Simulation summary

| Crystal | Space group | Functional | Result |
|---|---|---|---|
| tetragonal Rh2PtZn3 | P4/mmm, No. 123 | r2SCAN meta-GGA | electron occupation of the 4d subshell per rhodium atom 8.7; barycentre of the filled part of the Rh 4d band referenced to the Fermi energy -1.97 eV; electron occupation of the 5d subshell per platinum atom 9.3; barycentre of the filled part of the Pt 5d band referenced to the Fermi energy -3.29 eV; electron occupation of the 3d subshell per zinc atom 10; barycentre of the filled part of the Zn 3d band referenced to the Fermi energy -6.90 eV |
| monoclinic C10H11MnO3 | P21/m, No. 11 | r2SCAN+rVV10 | electron occupation of the 3d subshell per manganese atom 5.9; centre of gravity of the occupied Mn 3d states with respect to the top of the valence band -1.26 eV; electron occupation of the 1s subshell per hydrogen atom 0.6; centre of gravity of the occupied H 1s states with respect to the top of the valence band -5.01 eV; electron occupation of the 2p subshell per carbon atom 2.7; centre of gravity of the occupied C 2p states with respect to the top of the valence band -4.76 eV |
| rhombohedral Mg2Ni3Ir | R-3m, No. 166 | r2SCAN meta-GGA | electron occupation of the 3d subshell per nickel atom 8.9; barycentre of the filled part of the Ni 3d band referenced to the Fermi energy -1.96 eV; electron occupation of the 5d subshell per iridium atom 8.4; barycentre of the filled part of the Ir 5d band referenced to the Fermi energy -3.03 eV |
| monoclinic La6Co3Ag | P21/m, No. 11 | r2SCAN meta-GGA | electron occupation of the 4d subshell per silver atom 9.8; barycentre of the filled part of the Ag 4d band referenced to the Fermi energy -5.18 eV |